Formula & Symmetry & Case & Method & Remark & Result \\
\hline
Ta & Im-3m & Zn migration by the vacancy mechanism, path: the lowest for long-range travel, on Ta's site, paired with a vacancy of Ta & RPBE & a rival form or path lies close; the same calculation in PBEsol missed its lab check & migration volume (positive if pressure raises the barrier) 0.6 Å³; lowest slope of migration energy vs. tensile biaxial strain in the (110) plane among hop orientations -40 meV/%; rate of change of the diffusion barrier with equibiaxial tensile strain in the (110) plane, highest value over orientations 31 meV/%; strain coefficient of the migration energy under uniaxial tension along [100] -2 meV/% \\
CuAu-I ordered In0.5Ga0.5As & P-4m2 & Au hopping between interstitial positions, an ordered alloy, path: the lowest for long-range travel within one plane, charge +1 & DFT (PBEsol) & a rival form or path lies close; not checked against measurements & migration volume (positive if pressure raises the barrier) -6.4 Å³; strain derivative of the migration barrier for biaxial strain in the (001) plane (tensile positive) 51 meV/%; smallest (signed) strain coefficient of the migration barrier over all orientations, uniaxial tension along tetragonal [100] -20 meV/%; highest slope of migration energy versus tensile strain among orientations, uniaxial stress along [100] (tetragonal axes) 67 meV/% \\
cubic boron monoarsenide & - & P hopping between interstitial positions, path: the lowest for long-range travel, charge +1 & HSE06 hybrid DFT & a rival form or path lies close; not checked against measurements & migration volume (positive if pressure raises the barrier) -5.1 Å³; lowest slope of migration energy vs. tensile biaxial strain in the (001) plane among hop orientations 16 meV/%; rate of change of the diffusion barrier with equibiaxial tensile strain in the (001) plane, highest value over orientations 113 meV/%; minimum strain derivative of the migration barrier over orientations, uniaxial stress along [110] (tensile strain positive) -114 meV/%; largest (most positive) strain coefficient of the migration energy among orientations, under uniaxial tension along [110] 129 meV/% \\
diamond (carbon) & - & migration of the In_{C}–Va_{C} pair, path: the lowest for long-range travel, charge -2 & HSE06 hybrid DFT & depends on the cell's size; the same calculation in r2SCAN missed its lab check & migration volume (positive if pressure raises the barrier) 5.9 Å³; lowest slope of migration energy vs. tensile biaxial strain in the (001) plane among hop orientations -523 meV/%; rate of change of the diffusion barrier with equibiaxial tensile strain in the (001) plane, highest value over orientations 126 meV/%; minimum strain derivative of the migration barrier over orientations, uniaxial stress along [110] (tensile strain positive) -259 meV/%; largest (most positive) strain coefficient of the migration energy among orientations, under uniaxial tension along [110] 308 meV/% \\